DFT results

| Compound | System | Theory | Remark | Passivation reaction energy (negative if exothermic) exchanging atoms with N2 molecules and O2 molecules (Fermi level at mid-gap of β-Ga2O3) [eV] |
|---|---|---|---|---|
| an O vacancy with 2 N in place of 2 O beside it near the interface of amorphous SiO2 on β-Ga2O3(-201) | 1.0 Å into the β-Ga2O3 from interface 1 | HISS | one site in one model; the defect moves or rebonds away from this site; includes a wider rearrangement of the stack; not checked against measurements | 6.24 |